Simulation summary

Formula & Space group & Functional & Magnetization M [μ_B/atom] \\
\hline
LaInN$_{2}$ & Pnma, no. 62 & r2SCAN & 0.0 \\
Cu$_{6}$TaO$_{8}$Cl & Fm$\bar{3}$m, no. 225 & r2SCAN+U+rVV10 & 0.0 \\
Ti5C4Bi & P63/mmc & r2SCAN & 0.0 \\
Li$_{2}$MgCdAl$_{2}$P$_{4}$ & I$\bar{4}$, no. 82 & r2SCAN & 0.0 \\